Relaxed structures from a DFT study of these cases:
- bulk polar (Pca21) Hf0.5Zr0.5O2; ordered alloy, stress-free
- bulk rock-salt HfN; stress-free
- a shorted capacitor of polar (Pca21) Hf0.5Zr0.5O2 (001) between HfN(110) electrodes; 8 cation planes thick, ordered alloy, rock-salt HfN strained to fit the film, abrupt single-domain model

They can include metastable forms, forms that only their symmetry keeps from distorting, and reference structures, such as a clean host or a free molecule. Many lattices were held, and may come from another functional. Learned potentials proposed many of the starting structures, and made any amorphous part.

A periodic stack of film and electrode (60 Hf, 36 N, 96 O and 24 Zr atoms), relaxed in r2SCAN+rVV10 with its third lattice vector free:
216
Lattice="5.2453 0 0 0.0046 15.1053 0 1.5366 -7.3347 31.3525" pbc="T T T"
Zr 2.568 7.433 0.046
Hf 5.001 14.817 0.159
O 3.471 10.973 0.309
O 0.712 1.462 0.646
O 0.831 6.457 0.661
O 3.408 0.819 0.845
O 3.467 5.808 0.786
O 4.012 3.397 0.967
O 4.107 8.52 0.956
O 1.43 8.848 0.992
O 0.907 11.289 1.139
O 1.37 3.868 1.214
O 1.284 13.968 1.161
O 4 13.533 1.301
Zr 2.621 10.211 2.201
Hf 5.329 7.575 2.403
Zr 2.72 -0.248 2.492
Hf 5.342 2.488 2.451
Zr 2.718 4.877 2.483
Hf 0.161 12.651 2.521
O 1.844 6.577 3.125
O 4.372 10.986 3.125
O 1.841 1.536 3.154
O 4.492 5.922 3.216
O 4.483 0.85 3.261
O 1.831 11.611 3.377
O 3.723 8.611 3.546
O 3.788 3.51 3.647
O 1.083 8.962 3.575
O 1.119 3.88 3.724
O 3.802 13.586 3.81
O 1.169 14.001 3.777
Zr 2.423 7.627 4.883
Hf 4.99 9.958 4.868
Hf 5.003 -0.144 5.04
Zr 2.384 2.519 4.974
Hf 5.022 4.901 4.981
Zr 2.396 12.63 5.095
O 3.252 0.845 5.728
O 0.642 1.549 5.743
O 3.263 5.903 5.664
O 0.659 6.576 5.676
O 3.283 10.923 5.711
O 0.597 11.613 5.739
O 3.974 3.532 6.22
O 3.993 8.573 6.156
O 1.346 8.958 6.157
O 1.306 -1.102 6.303
O 1.336 3.914 6.256
O 3.964 13.612 6.314
Hf 5.354 7.599 7.434
Hf 5.35 2.583 7.526
Zr 2.727 4.919 7.494
Zr 2.72 9.938 7.471
Hf 5.341 12.619 7.541
Zr 2.715 -0.115 7.563
O 4.491 5.929 8.229
O 1.841 6.616 8.195
O 4.474 10.934 8.241
O 1.873 11.647 8.197
O 4.491 0.886 8.252
O 1.843 1.585 8.273
O 3.785 8.564 8.739
O 1.129 8.959 8.726
O 3.785 -1.489 8.8
O 1.151 -1.121 8.803
O 3.78 3.553 8.756
O 1.142 3.943 8.814
Hf 5.035 -0.131 10.035
Zr 2.375 7.595 9.994
Hf 4.993 9.919 10.007
Zr 2.394 2.586 10.082
Hf 4.99 4.92 10.053
Zr 2.409 12.599 10.053
O 3.219 5.893 10.708
O 3.252 10.881 10.717
O 0.597 11.617 10.716
O 3.292 0.859 10.762
O 0.637 1.544 10.833
O 0.665 6.578 10.846
O 3.994 -1.502 11.281
O 1.332 -1.118 11.313
O 3.96 3.532 11.269
O 3.945 8.559 11.337
O 1.315 8.961 11.277
O 1.291 3.956 11.364
Hf 5.344 -2.547 12.544
Zr 2.719 -0.126 12.521
Hf 5.406 2.618 12.617
Zr 2.673 4.991 12.594
Hf 5.375 7.69 12.585
Zr 2.738 9.905 12.594
O 1.928 11.699 13.082
O 1.895 1.588 13.195
O 4.362 6.042 13.155
O 4.41 10.939 13.363
O 3.881 -1.447 13.733
O 4.377 1.107 13.661
O 3.863 3.712 13.672
O 1.539 6.448 13.655
O 1.221 -1.131 13.825
O 1.212 9.016 13.832
O 1.269 3.847 13.996
O 3.801 8.518 13.981
Zr 2.485 -2.601 14.984
Hf 5.107 -0.238 15.047
Zr 2.792 2.588 15.031
Hf 5.105 5.169 14.985
Zr 2.408 7.552 15.303
Hf 4.957 9.739 15.284
O 0.791 11.434 15.442
O 3.382 5.883 15.643
O 1.337 1.109 15.744
O 4.53 3.474 15.934
O 3.513 11.105 16.142
O 3.893 -1.46 16.163
O 0.918 8.492 16.282
O 1.226 -1.39 16.423
O 3.994 1.094 16.416
O 6.02 6.045 16.643
O 1.948 3.427 16.732
O 3.677 8.506 16.726
Hf 5.192 -2.932 17.178
Hf 5.547 2.305 17.177
Zr 2.567 -0.119 17.271
O 1.542 -3.723 18.011
Hf 5.202 7.66 17.991
Zr 3.194 10.163 18.143
Zr 1.854 4.967 18.28
O 3.519 6.298 18.517
O 1.497 1.164 18.556
O 5.256 3.736 18.598
O 3.472 -1.19 18.666
O 1.651 8.741 18.665
N 6.068 6.299 19.71
Hf 5.966 10.31 19.733
N 4.316 8.834 19.779
N 2.537 3.793 19.996
Hf 4.203 -2.436 20.136
Hf 4.329 4.994 20.081
Hf 2.58 7.536 20.088
N 2.592 -3.853 20.238
Hf 2.498 0.022 20.204
N 4.254 1.277 20.247
Hf 6.023 2.446 20.187
N 6.032 -1.265 20.254
N 5.172 -3.821 21.6
Hf 1.637 5.102 21.634
Hf 5.228 7.5 21.596
N 1.662 8.825 21.601
Hf 1.663 -2.574 21.684
Hf 5.133 -0.001 21.745
Hf 3.357 2.601 21.681
N 5.169 3.772 21.715
N 3.447 6.271 21.653
Hf 3.477 9.955 21.652
N 3.385 -1.26 21.774
N 1.644 1.267 21.805
Hf 6.062 -5.088 23.27
N 2.569 -3.836 23.319
Hf 4.321 -2.59 23.312
Hf 4.272 5.051 23.335
Hf 2.567 7.515 23.295
N 4.331 8.745 23.337
N 6.033 -1.273 23.376
Hf 2.534 -0.012 23.351
N 4.251 1.295 23.402
Hf 6.002 2.555 23.357
N 2.509 3.805 23.389
N 6.045 6.284 23.383
N 5.187 -3.839 24.95
Hf 3.432 -5.086 24.984
Hf 1.667 -2.549 25
N 3.414 -1.279 24.953
N 1.636 1.277 25.009
N 5.138 3.79 24.997
N 3.419 6.287 24.995
Hf 5.18 7.533 25.006
N 1.71 8.742 24.983
Hf 5.146 -0.004 25.05
Hf 3.392 2.525 25.076
Hf 1.666 5.032 25.052
Hf 6.053 -5.078 26.619
N 2.55 -3.811 26.596
Hf 4.301 -2.552 26.599
N 6.051 -1.301 26.628
Hf 2.528 -0.007 26.649
N 4.286 1.218 26.685
Hf 5.965 2.585 26.735
N 2.534 3.759 26.711
Hf 4.289 5.025 26.692
N 6.022 6.309 26.71
Hf 2.605 7.455 26.743
N 4.297 8.806 26.665
N 1.694 -6.303 28.148
N 5.181 -3.804 28.081
N 3.415 -1.297 28.08
Hf 3.401 -5.005 28.24
Hf 1.686 -2.56 28.22
N 1.628 1.232 28.177
Hf 5.196 -0.098 28.257
Hf 3.375 2.415 28.276
Hf 1.668 5.04 28.286
Hf 5.174 7.63 28.315
N 5.126 3.772 28.422
N 3.456 6.26 28.426
O 6.013 -1.389 29.746
O 4.263 1.127 29.73
O 4.331 -6.144 29.751
O 2.496 3.67 29.812
O 2.565 -3.71 29.916
Zr 4.314 4.937 29.938
O 6.067 6.349 29.888
Zr 3.918 -4.965 31.334
Hf 6.691 -2.5 31.312
Hf 6.75 2.742 31.33
